DFT results

At the rMGGAC level, a substitutional C impurity at the N site (site 2 of 2) in hafnium chromium nitride Hf4CrN3 (No. 194) (16.7% C doping) (remark: doubtful) shows a cell spin magnetic moment of 5.298 Bohr magnetons.
According to DFT (r2SCAN), a substitutional Sn impurity at the P site (site 1 of 2) in Cu3P2O8 (No. 146) (sublattice concentration 1/4) (remark: not the ground state; doubtful) has a cell spin magnetic moment of 5 Bohr magnetons.